Computed values

Compound & Space group & Method & Result \\
\hline
S₅Sr₂TeZn & Cmc2₁ & r2SCAN & mh* along a 0.32 m0; c-axis hole effective mass 0.56 m0; hole effective mass along the b axis 0.73 m0 \\
Cr₂F₁₁RbSr₂ & I4/mmm & r²SCAN+U & in-plane (ab) hole effective mass 18 m0 \\
C₂₅H₂₀N₂O₈ & P1 & r²SCAN+rVV10 & mh* along a 1.4 m0; hole effective mass along the b axis 6.2 m0 \\
AgCuF₄ & I4/mcm & r2SCAN & in-plane (ab) hole effective mass 3.4 m0; c-axis hole effective mass 9.0 m0 \\
Cs₅PTe & P4/mmm & r²SCAN+rVV10 & in-plane (ab) hole effective mass 0.68 m0; c-axis hole effective mass 6.7 m0 \\
Ba3Gd2O5Br2 & I4/mmm & r2SCAN & in-plane (ab) hole effective mass 1.1 m0 \\
Am(IO3)3 & P21/c & r2SCAN & hole effective mass along the b axis 35 m0; hole band mass in a direction inclined at 3° to [001] 37 m0 \\
SrLaAsSe & R3m & r²SCAN+rVV10 & in-plane (ab) hole effective mass 0.82 m0; c-axis hole effective mass 0.95 m0 \\
C9H12BNO4 & P21 & r²SCAN+rVV10 & mh* along a 1.5 m0; hole effective mass along the b axis 3.8 m0 \\
B₆CaO₁₈Sr₆Zr & R3̄ & r2SCAN & in-plane (ab) hole effective mass 12 m0; c-axis hole effective mass 5.5 m0 \\
As₄Ba₈F₂O & I4/mmm & r²SCAN+rVV10 & in-plane (ab) hole effective mass 0.38 m0; c-axis hole effective mass 2.9 m0 \\
BaLa₂O₄ & C2/c & r2SCAN & hole effective mass along a direction 22° from [101] 1.2 m0; hole effective mass along the b axis 16 m0; hole effective mass along a direction 17° from [101̄] 42 m0 \\
Fe₂O₅Ti & Cmcm & r²SCAN+U & mh* along a 2.0 m0; hole effective mass along the b axis 2.2 m0; c-axis hole effective mass 8.2 m0 \\
C₁₀H₈N₄O₃S & P2₁ & r²SCAN+rVV10 & mh* along a 6.8 m0; hole effective mass along the b axis 7.3 m0 \\
Au₃P₇Sn & P2₁/m & r2SCAN & hole effective mass along the b axis 0.20 m0; hole effective mass at 5° from the a axis 0.60 m0; effective mass of holes at 5° to the ab-plane normal 1.3 m0 \\
C₂₄H₂₄N₁₀O₈Zn & P1̄ & r²SCAN+rVV10 & hole effective mass at 19° from the a axis 9.7 m0; hole effective mass along a direction 19° from [111̄] 15 m0; hole effective mass along a direction 6° from [11̄1̄] 29 m0 \\
Sr3VSi2O8 & P-3m1 & r²SCAN+U & in-plane (ab) hole effective mass 5.1 m0 \\
Sr5Sb3O & I4/mcm & r²SCAN+rVV10 & in-plane (ab) hole effective mass 0.43 m0; c-axis hole effective mass 9.7 m0 \\
As₂Ba₂Fe₂N & C2/m & r2SCAN & m* of holes at 3° from the normal to (100) 2.4 m0; hole effective mass along the b axis 3.7 m0; hole band mass in a direction inclined at 3° to [001] 4.9 m0 \\
Li₂PuSe₃ & C2/m & r2SCAN & hole effective mass along the b axis 0.79 m0; mh* along a 5.5 m0; effective mass of holes along c* 46 m0 \\
AgBr₄CaNa & Imma & r²SCAN+rVV10 & hole effective mass along the b axis 1.7 m0; c-axis hole effective mass 2.1 m0; mh* along a 2.7 m0 \\
K3CdPu2O9 & P-3m1 & r2SCAN & in-plane (ab) hole effective mass 6.0 m0; c-axis hole effective mass 12 m0 \\
NiMn5Cl12 & C2/m & r²SCAN+U+rVV10 & mh* along a 2.0 m0; hole effective mass along the b axis 2.0 m0 \\
Fr2BaP2O6 & R-3m & r2SCAN & in-plane (ab) hole effective mass 2.7 m0; c-axis hole effective mass 1.8 m0 \\
Br₂InRb & Pmmn & r²SCAN+rVV10 & hole effective mass along the b axis 0.33 m0; mh* along a 5.5 m0; c-axis hole effective mass 9.5 m0 \\
I₂MgO₆ & P2₁ & r2SCAN & hole effective mass along a direction 7° from [101] 4.7 m0; hole effective mass along the b axis 5.2 m0; hole effective mass along a direction 23° from [101̄] 8.2 m0 \\
Cs₂GaNaP₂ & Ibam & r²SCAN+rVV10 & mh* along a 0.85 m0; c-axis hole effective mass 1.7 m0; hole effective mass along the b axis 5.0 m0 \\
Cu₃LiO₆Ru₂ & C2/m & r2SCAN & hole effective mass along the b axis 3.4 m0; hole effective mass at 2° from the a axis 5.5 m0; effective mass of holes at 2° to the ab-plane normal 9.8 m0 \\
Ba3InBi3 & P63/m & r²SCAN+rVV10 & in-plane (ab) hole effective mass 1.2 m0; c-axis hole effective mass 0.24 m0 \\
LiNa₃Se₈U₃ & R3̄m & r²SCAN+rVV10 & in-plane (ab) hole effective mass 2.7 m0 \\
BaOTeZn & P3m1 & r²SCAN+rVV10 & in-plane (ab) hole effective mass 0.43 m0; c-axis hole effective mass 2.1 m0 \\
PbS₄Tl₂Zr & C2/c & r²SCAN+rVV10 & m* of holes at 5° from the normal to (100) 0.25 m0; hole effective mass along the b axis 0.50 m0; hole band mass in a direction inclined at 5° to [001] 0.62 m0 \\